We ran r²SCAN-D4//ωB97X-D3(BJ) on gaseous ZrCpCl (name: chloro(cyclopentadienyl)zirconium) (remark: not checked against measurements) and found that its vertical ionisation energy (VIE) is 6.45 eV, its IE_ad is 6.42 eV and its electron affinity at the fixed neutral geometry is 0.81 eV.
We ran r²SCAN-D4//ωB97X-D3(BJ) on gaseous SiMe2(OSiMe3) (name: dimethyl(trimethylsiloxo)silicon) (remark: not checked against measurements) and found that its vertical ionisation energy (VIE) is 7.11 eV, its IE_ad is 5.85 eV, its electron affinity at the fixed neutral geometry is 0.18 eV, its adiabatic electron affinity E_ea is 0.87 eV and its negative-ion vertical detachment energy is 1.53 eV.
We ran ωB97M-V//ωB97X-D3(BJ) on gaseous BH2(NMe3) (name: dihydrido(trimethylamine)boron) (remark: not checked against measurements) and found that its vertical ionisation energy (VIE) is 5.61 eV and its IE_ad is 5.05 eV.
We ran CCSD(T)//ωB97X-D3(BJ) on gaseous HfClBr2 (name: dibromochlorohafnium) (remark: not checked against measurements) and found that its vertical ionisation energy (VIE) is 7.84 eV, its IE_ad is 7.66 eV, its electron affinity at the fixed neutral geometry is 1.42 eV, its adiabatic electron affinity E_ea is 1.48 eV and its negative-ion vertical detachment energy is 1.56 eV.
When gaseous SiH2(PMe3) (name: dihydrido(trimethylphosphine)silicon) is calculated with B2GP-PLYP-D3(BJ)//ωB97X-D3(BJ) (remark: not checked against measurements), the vertical ionisation energy (VIE) is 7.24 eV and the IE_ad is 6.50 eV.
When gaseous C6H5Br (name: bromobenzene) is calculated with B2GP-PLYP-D3(BJ)//ωB97X-D3(BJ), the vertical ionisation energy (VIE) is 9.03 eV and the IE_ad is 8.87 eV.
We ran ωB97M-V//ωB97X-D3(BJ) on gaseous AsF4 (name: arsenic tetrafluoride) (remark: not checked against measurements) and found that its vertical ionisation energy (VIE) is 11.67 eV, its electron affinity at the fixed neutral geometry is 3.22 eV, its adiabatic electron affinity E_ea is 4.43 eV and its negative-ion vertical detachment energy is 5.30 eV.
When gaseous Mo(CO)4(SMe2) (name: tetracarbonyl(dimethyl sulfide)molybdenum) is calculated with r²SCAN-D4//ωB97X-D3(BJ) (remark: not checked against measurements), the vertical ionisation energy (VIE) is 7.66 eV, the IE_ad is 7.43 eV, the electron affinity at the fixed neutral geometry is 1.18 eV, the adiabatic electron affinity E_ea is 1.43 eV and the negative-ion vertical detachment energy is 1.61 eV.
When gaseous Ru(acac) (name: (acetylacetonato)ruthenium) is calculated with CCSD(T)//ωB97X-D3(BJ) (remark: not checked against measurements; a ground state's spin is unsure), the vertical ionisation energy (VIE) is 6.59 eV, the IE_ad is 6.52 eV, the electron affinity at the fixed neutral geometry is 0.49 eV and the adiabatic electron affinity E_ea is 0.81 eV.
When gaseous TiEtCl3 (name: trichloro(ethyl)titanium) is calculated with PBE0-D3(BJ)//ωB97X-D3(BJ) (remark: not checked against measurements), the vertical ionisation energy (VIE) is 9.94 eV, the IE_ad is 9.13 eV, the electron affinity at the fixed neutral geometry is 1.67 eV, the adiabatic electron affinity E_ea is 2.18 eV and the negative-ion vertical detachment energy is 2.59 eV.
When gaseous Ni(MeCp)(OH) (name: hydroxo(methylcyclopentadienyl)nickel) is calculated with r²SCAN-D4//ωB97X-D3(BJ) (remark: not checked against measurements), the vertical ionisation energy (VIE) is 7.67 eV and the IE_ad is 7.37 eV.
When gaseous GaCl2(OMe) (name: dichloro(methoxo)gallium) is calculated with B2GP-PLYP-D3(BJ)//ωB97X-D3(BJ) (remark: not checked against measurements), the vertical ionisation energy (VIE) is 10.92 eV, the IE_ad is 10.14 eV, the electron affinity at the fixed neutral geometry is 0.11 eV, the adiabatic electron affinity E_ea is 1.47 eV and the negative-ion vertical detachment energy is 3.05 eV.
When gaseous SiH2F (name: fluorosilyl radical) is calculated with ωB97M-V//ωB97X-D3(BJ) (remark: not checked against measurements), the vertical ionisation energy (VIE) is 8.96 eV, the electron affinity at the fixed neutral geometry is 0.94 eV and the negative-ion vertical detachment energy is 2.04 eV.
When gaseous ReF4 (name: rhenium tetrafluoride) is calculated with ωB97M-V//ωB97X-D3(BJ) (remark: not checked against measurements), the vertical ionisation energy (VIE) is 11.06 eV, the IE_ad is 9.81 eV and the electron affinity at the fixed neutral geometry is 3.00 eV.
We ran CCSD(T)//ωB97X-D3(BJ) on gaseous Ge(OH)3 (name: trihydroxogermanium) (remark: not checked against measurements) and found that its vertical ionisation energy (VIE) is 8.86 eV, its IE_ad is 7.62 eV, its electron affinity at the fixed neutral geometry is 1.61 eV, its adiabatic electron affinity E_ea is 2.52 eV and its negative-ion vertical detachment energy is 3.41 eV.
We ran B2GP-PLYP-D3(BJ)//ωB97X-D3(BJ) on gaseous Sr(allyl) (name: (allyl)strontium) (remark: not checked against measurements) and found that its vertical ionisation energy (VIE) is 5.04 eV, its IE_ad is 4.98 eV, its electron affinity at the fixed neutral geometry is 0.71 eV, its adiabatic electron affinity E_ea is 0.79 eV and its negative-ion vertical detachment energy is 0.81 eV.